Calculated properties

Crystal, Space group, System, Method, Remark, Result
Nb3MoSi8, "P2/m, monoclinic", -, WC, -, density of states N(E) averaged over approximately EF ± 0.4 eV 0.300 states/eV per atom
HfCoNiSi2, "Cmme, orthorhombic", -, PET-OMat-S (machine-learned potential), -, compression modulus 179 GPa
AuCu3O2, "R-3m, rhombohedral", external pressure of 2.5 GPa, GGA-PBEsol, -, lattice constant a 5.977 Å; c lattice constant 7.840 Å; ρ 8.617 g/cm³; average distance from each atom to its closest neighbor 1.857 Å; average Au-site bond length (2 nearest neighbors) 2.027 Å
Ga3PAs2, "Cm, monoclinic", -, GGA-PBE, -, lattice constant a 6.935 Å; b lattice parameter 12.01 Å; c lattice constant 6.936 Å; ρ 4.755 g/cm³; average distance from each atom to its closest neighbor 2.426 Å; β angle of the conventional unit cell 109.4 degrees
Ta2V3Si, "P6_3/mmc, hexagonal", biaxially strained by +3% in the (0001) plane, GGA-PBE, -, density of states N(E) averaged over approximately EF ± 0.4 eV 1.090 states/eV per atom; E_strain 21.11 meV atom⁻¹; average in-plane stress (tensile positive) 6.663 GPa
LiBS2, "P3m1, trigonal", "ε_[0001] = -1%, uniaxial", SevenNet-l3i5 (machine-learned potential), -, E_strain 0.614 meV atom⁻¹; uniaxial stress (tension positive) -1.310 GPa
Pb3SnTi2O9, "P4/mmm, tetragonal", -, GGA-PBE, doubtful: it includes the strain energy of another functional's geometry, E_f -1.9 eV/atom
Mg4ZrN4, P-43m, -, GGA-PBEsol, -, hole conductivity effective mass (directional harmonic mean) 1.238 m_0